Simulation summary

According to HSE, the (Ga_{Si}–Zn_{Si}) defect complex in diamond cubic Si (charge 0, spin 1/2, about Cs symmetry, nucleus: Zn with 3 Si at 2.32 to 2.40 Å, part of the defect, 2.39 Å from the atom with the most spin) (remark: probably depends on the cell's size; the isotropic part lacks core polarization) has an isotropic ⁶⁷Zn hyperfine coupling a of -20.1 MHz and an axial ⁶⁷Zn hyperfine coupling b (A∥ = a + 2b) of 9.20 MHz.

At the LAK + Landauer transport level, an interstitial O atom at the asymmetric 53° (12 -10 -2 3)/(-4 -6 10 13) GB in hcp Ru (rank 100 among 161 sites, lowest MLIP energy first, solute density 0.77 nm⁻²) (remark: the same calculation in r2SCAN missed its lab check on pure metals' clean boundaries) shows a specific resistance added to the clean boundary's of 0.067 fΩ m², a specific resistance of 0.863 fΩ m², a mean electron reflection probability (incident from the (12 -10 -2 3) grain) of 54.4 %, a mean electron reflection probability (incident from the (-4 -6 10 13) grain) of 61.2 % and a Landauer conductance per area of 0.6701 ×10¹⁵ S/m².

According to PBE0-D3(BJ)/SMD//B3LYP-D4 with no outer waters, the aqueous conversion of [Ce(OH)(H2O)7]³⁺ (dodecahedral, singlet) to [Ce(OH)(H2O)6]³⁺ (pentagonal bipyramidal, singlet) (balanced by liquid water) (remark: not checked against measurements) has a standard Gibbs energy change at 25 °C of 8.0 kJ/mol.

At the PBE0-D3(BJ)//ωB97X-D3(BJ) level, the gas-phase dissociative ionization e⁻ + SnMeI → SnMe + I⁺ + 2 e⁻ (remark: not checked against measurements) shows a thermochemical threshold energy at 0 K of 13.21 eV.

According to r2SCAN on r2SCAN+rVV10 geometries, an F atom (bonded to Al of the surface) of reacted HF (split into F (on Al) and H (on O)) on bare α-Al2O3(0001) (coverage 0.73 per nm²) (remark: other products may be lower) has a Bader charge of F (ground state) of -0.86 e, a Bader charge of F (with the core hole, counting its charge) of 0.02 e and an adsorbate's gain of Bader electrons with the core hole (which overstates the charge transfer) of 0.12.

According to transition-state theory on optB88-vdW//r2SCAN+rVV10, the reaction [C4H9S]* + Hf(NMe2)4 → NMe2* + [C4H9S]Hf(NMe2)3 (Hf(NMe2)4 = tetrakis(dimethylamido)hafnium) at a full inhibitor layer of butanethiol (bound by BuSH + OH* → C4H9S* + H2O; 2.7 per nm²), less one molecule per cell, on amorphous TiO2 with 4.1 OH per nm² (1.46 nm² cell, gas at 10 Pa) (remark: not checked against measurements; no saddle was found; one patch of a glass that a learned potential made; the adsorbed product is only the whole precursor, with a bridging ligand; the products lie above the transition state; with estimated vibrations) has a log10 of the net rate per site in s⁻¹, ignoring competing reactions (150 °C) of -1.5, a log10 of the net rate per site in s⁻¹, ignoring competing reactions (250 °C) of 2.7 and a log10 of the net rate per site in s⁻¹, ignoring competing reactions (350 °C) of 3.0.

At the transition-state theory on r2SCAN+rVV10 level, the reaction O-H* + TiCl4 → O-TiCl3* + HCl on Cu2O(100) with 5.6 bridging OH per 100 Å² (model for the native oxide on copper) (surface cell area 1.43 nm², p = 10 Pa) (remark: this method missed its lab check on sticking probabilities; includes a rearrangement of the surface; other bonds change too; with estimated vibrations) shows a log10 of the net rate per site in s⁻¹, ignoring competing reactions (150 °C) of 4.3, a log10 of the net rate per site in s⁻¹, ignoring competing reactions (250 °C) of 4.2, a log10 of the net rate per site in s⁻¹, ignoring competing reactions (350 °C) of 4.2 and a log10 of the net rate per site in s⁻¹, ignoring competing reactions (450 °C) of 4.1.

At the scalar-relativistic LDA level, an isolated pair of neutral Ru and Ag atoms (lowest electronic state found, relative to the separate atoms) (remark: not checked against measurements) shows an interaction energy (1.4 Å apart) of 32.90 eV, an interaction energy (1.5 Å apart) of 20.43 eV, an interaction energy (1.6 Å apart) of 12.37 eV, an interaction energy (1.8 Å apart) of 3.703 eV, an interaction energy (2 Å apart) of -0.288 eV and an interaction energy (2.2 Å apart) of -1.833 eV.

At the r2SCAN with semicore states level, an O atom (bonded to 1 Ga and 2 Zn at 1.83 to 1.93 Å) in amorphous InGaZnO4 with a low mass density of 4.75 g cm⁻³ (undefected host, quenched structure no. 5) (remark: such values missed their lab check; a learned potential made the glass) shows a quadrupole coupling C_Q of ¹⁷O of 4.63 MHz.

According to TASK on r2SCAN+rVV10 geometries, a zero-bias MIM junction of FE Hf0.5Zr0.5O2(111) (Pca2_1) with Ru(0001) on both sides (6-cation-layer ordered-alloy film, hcp Ru coherently strained to it, single domain, abrupt interfaces, cubic fluorite as the polarization reference, 1/2 F added at the top contact per cation of the outermost layer, polarized upward) (remark: not checked against measurements) has a shift of the top interface's electron barrier from the stoichiometric interface's of 0.14 eV.

At the RPBE//rev-vdW-DF2 level, AlH2(N(CH3)2)(ads) → AlH(N(CH3)2)(ads) + H(ads) on RuAl(100) (Al-terminated) shows an activation barrier from the adsorbed reactant of 0.84 eV and an energy of the transition state relative to the gas-phase reactant of -0.97 eV.

According to r2SCAN+rVV10, the reaction [C4H8O]H* + MoO2Cl2 → [C4H8O]MoO2Cl* + HCl at a full inhibitor layer of butanal (bound by butanal + H* → C4H9O*; 3.0 per nm²) on hydroxylated m-ZrO2(-111) surface (4.5 bridging OH/nm²) (lateral cell area: 1.33 nm²) (remark: not checked against measurements) has a transition-state energy (relative to the separated reactants) of -1.15 eV, an activation barrier (from the adsorbed state) of 0.28 eV, a reaction energy (from the separated reactants to the adsorbed products) of -1.66 eV and a reaction energy (from the separated reactants to the separated products) of -1.32 eV.